Computed values

| Compound | Space group | Functional | Remark | Theoretical density [g/cm3] |
|---|---|---|---|---|
| tetragonal ordered AuIn0.5Ga0.5Se2 | I-4 | r2SCAN+rVV10 | - | 7.24 |
| orthorhombic Bi2CuS4 | Pnma | r2SCAN+rVV10 | - | 5.80 |
| orthorhombic TaC2H6SeCl5 | Cmc21 | r2SCAN+rVV10 | - | 3.05 |
| tetragonal BaAu2SnGe | P4/nmm | r2SCAN meta-GGA | - | 9.76 |
| orthorhombic C6H8MnN8O4 | Pnnm | r2SCAN+rVV10 | elastically unstable | 1.83 |
| β-CsCoO2 | - | r2SCAN+U | elastically unstable | 4.80 |
| monoclinic MnH2P3O10·2H2O | P2/c | r2SCAN+U+rVV10 | - | 2.50 |
| rhombohedral Ba4NdMn3O12 | R-3m | r2SCAN+U | - | 6.06 |
| CrO(SO4) | Pnma | r2SCAN+U | - | 3.48 |
| orthorhombic AgAu4In | Cmmm | r2SCAN meta-GGA | elastically unstable | 15.3 |
| tetragonal Tm5Ir4Si10 | P4/mbm | r2SCAN meta-GGA | - | 9.54 |
| BaNbNiAs2 | I-4m2 | r2SCAN meta-GGA | - | 6.54 |
| Ca2Ge2Bi | Cmmm | r2SCAN+rVV10 | elastically unstable | 5.63 |
| orthorhombic Sr2VMoO6 | Fmm2 | r2SCAN+U | - | 5.68 |
| monoclinic Sr8NiZn2 | C2/m | r2SCAN+rVV10 | - | 3.12 |
| orthorhombic Zr4Cu3Au | Pmm2 | r2SCAN meta-GGA | elastically unstable | 8.59 |